Q: What does LDA give for ilmenite-type zinc metagermanate (No. 148)?
A: The harmonic average of the effective mass of holes over crystal directions is 2.080 m_0.

Task: estimate the r2SCAN+D3(BJ) result for orthorhombic Ti2N2S (No. 36) (remark: doubtful).
Answer: harmonic average of the effective mass of holes over crystal directions 1.465 m_0

Task: estimate the r2SCAN+D3(BJ) result for Bi4SeS3Cl4 (Pm).
Answer: harmonic average of the effective mass of holes over crystal directions 0.869 m_0

Task: estimate the r²SCAN result for CdNb2O6 (C2/m).
Answer: harmonic average of the effective mass of holes over crystal directions 1.213 m_0, Hill shear modulus 49.31 GPa, E_Hill 129.5 GPa, νH 0.313, polycrystalline longitudinal sound velocity 5.780 km/s and polycrystalline shear wave velocity 3.014 km/s